DFT results

compound	symmetry	theory	calculated bandgap [eV]
BaCaF2I2	R3m	PBEsol0	5.18